Formula	Method	Remark	Em of the W vacancy along [001] [eV]	Em of the W vacancy along [3-50] [eV]	Migration energy of the W self-interstitial atom (SIA) in the [001] direction [eV]	Migration energy of the W self-interstitial atom (SIA) in the [3-50] direction [eV]
W self-diffusion along the Σ17 (530)[001] symmetric tilt grain boundary in bcc W	RPBE	the same calculation in r2SCAN missed its lab check	1.23	1.23	1.03	1.53